Cs3RbMn2I8 (P-3m1)
functional: r²SCAN+U+rVV10
nearest neighbours (Mn–I): 2.64 Å
nearest neighbours (Rb–I): 3.40 Å
nearest neighbours (Cs–I): 3.67 Å

Sc14HfNb (Amm2)
functional: r2SCAN
nearest neighbours (Sc–Nb): 3.11 Å
nearest neighbours (Sc–Hf): 3.14 Å
nearest neighbours (Sc–Sc): 3.14 Å

LaRh3In2 (P6/mmm)
functional: r2SCAN
nearest neighbours (Rh–In): 2.73 Å
nearest neighbours (La–Rh): 2.87 Å

Ca2HfNbAs4 (P2/m)
functional: r2SCAN
nearest neighbours (Nb–As): 2.68 Å
nearest neighbours (Hf–As): 2.71 Å
nearest neighbours (Ca–As): 2.90 Å

MoInSn (Fddd)
functional: r2SCAN
nearest neighbours (Mo–Mo): 2.80 Å
nearest neighbours (Mo–Sn): 2.82 Å
nearest neighbours (Mo–In): 2.86 Å

Cs2Zn3SnAs4 (C222)
functional: r²SCAN+rVV10
nearest neighbours (Zn–As): 2.57 Å
nearest neighbours (Sn–As): 2.64 Å
nearest neighbours (Cs–As): 3.70 Å

MnPd9Te2 (P4/mmm)
functional: r2SCAN
nearest neighbours (Mn–Pd): 2.77 Å
nearest neighbours (Pd–Pd): 2.77 Å
nearest neighbours (Pd–Te): 2.80 Å

LaMg6Ge2 (P4/mmm)
functional: r2SCAN
nearest neighbours (Ge–Ge): 2.53 Å
nearest neighbours (Mg–Ge): 2.75 Å
nearest neighbours (Mg–Mg): 3.09 Å
nearest neighbours (La–Ge): 3.34 Å

Mg2IrPd (P4/mmm)
functional: r2SCAN
nearest neighbours (Mg–Ir): 2.70 Å
nearest neighbours (Mg–Pd): 2.70 Å

scandium monosulfide (P63/mmc)
functional: r2SCAN
nearest neighbours (Sc–S): 2.63 Å

Sr3Pd8In (R3m)
functional: r2SCAN
nearest neighbours (Pd–Pd): 2.71 Å
nearest neighbours (Sr–Pd): 3.12 Å
nearest neighbours (Pd–In): 3.13 Å

NpCl6 (R-3)
functional: r²SCAN+rVV10
nearest neighbours (Np–Cl): 2.45 Å

copper selenite (C2/m)
functional: r²SCAN+U+rVV10
nearest neighbours (Se–O): 1.69 Å
nearest neighbours (Cu–O): 1.92 Å

NbAlB4 (Immm)
functional: r2SCAN
nearest neighbours (B–B): 1.71 Å
nearest neighbours (Al–B): 2.41 Å
nearest neighbours (Nb–B): 2.42 Å

ScRu2B3 (Cmcm)
functional: r2SCAN
nearest neighbours (B–B): 1.72 Å
nearest neighbours (Ru–B): 2.17 Å
nearest neighbours (Sc–B): 2.51 Å

PtAu (Cmmm)
functional: r2SCAN
nearest neighbours (Au–Au): 2.79 Å
nearest neighbours (Pt–Pt): 2.79 Å

Cu7Au4Ge (P-1)
functional: r2SCAN
nearest neighbours (Cu–Ge): 2.42 Å
nearest neighbours (Cu–Cu): 2.50 Å
nearest neighbours (Cu–Au): 2.55 Å

Pd3PtAu6 (P21/m)
functional: r2SCAN
nearest neighbours (Pt–Pt): 2.80 Å
nearest neighbours (Pt–Au): 2.82 Å
nearest neighbours (Pd–Au): 2.83 Å

Sr2Pd3PtSn4 (P-4m2)
functional: r2SCAN
nearest neighbours (Pd–Sn): 2.67 Å
nearest neighbours (Pt–Sn): 2.67 Å
nearest neighbours (Sr–Pd): 3.52 Å

Rb2SiTe2Se (C2/m)
functional: r²SCAN+rVV10
nearest neighbours (Si–Se): 2.35 Å
nearest neighbours (Si–Te): 2.45 Å
nearest neighbours (Rb–Te): 3.56 Å

Cr2Mn3C2 (C2/c)
functional: r2SCAN
nearest neighbours (Cr–C): 2.02 Å
nearest neighbours (Mn–C): 2.05 Å

Li6NpO6 (R-3m)
functional: r2SCAN
nearest neighbours (Li–O): 1.94 Å
nearest neighbours (Np–O): 2.07 Å

K2Ba2USe6 (C2/m)
functional: r²SCAN+rVV10
nearest neighbours (U–Se): 2.69 Å
nearest neighbours (Ba–Se): 3.22 Å
nearest neighbours (K–Se): 3.27 Å

MgHf3Pt2 (Pmc21)
functional: r2SCAN
nearest neighbours (Hf–Pt): 2.64 Å
nearest neighbours (Mg–Pt): 2.76 Å

Sr2Pd7ZnP3 (I-4m2)
functional: r2SCAN
nearest neighbours (Pd–P): 2.36 Å
nearest neighbours (Pd–Pd): 2.72 Å
nearest neighbours (Pd–Zn): 2.72 Å
nearest neighbours (Sr–P): 3.10 Å

HfPd14In (P4/mmm)
functional: r2SCAN
nearest neighbours (Hf–Pd): 2.77 Å
nearest neighbours (Pd–Pd): 2.78 Å
nearest neighbours (Pd–In): 2.80 Å

NaHgI (I4/mmm)
functional: r²SCAN+rVV10
nearest neighbours (Hg–Hg): 3.12 Å
nearest neighbours (Na–I): 3.12 Å

Ca3Si2 (P4/mbm)
functional: r2SCAN
nearest neighbours (Si–Si): 2.40 Å
nearest neighbours (Ca–Si): 3.14 Å

TlPmGeBr6 (P312)
functional: r²SCAN+rVV10
nearest neighbours (Ge–Br): 2.80 Å
nearest neighbours (Pm–Br): 2.87 Å
nearest neighbours (Tl–Br): 3.26 Å

niobium arsenide (Cmcm)
functional: r2SCAN
nearest neighbours (Nb–As): 2.58 Å

K3PdHS2O6Cl2 (Cmc21)
functional: r2SCAN
nearest neighbours (H–O): 1.19 Å
nearest neighbours (S–O): 1.47 Å
nearest neighbours (Pd–S): 2.26 Å
nearest neighbours (Pd–Cl): 2.41 Å
nearest neighbours (K–O): 2.72 Å

Sr2Ir3PdSn4 (P-4m2)
functional: r2SCAN
nearest neighbours (Ir–Sn): 2.61 Å
nearest neighbours (Pd–Sn): 2.66 Å
nearest neighbours (Sr–Ir): 3.48 Å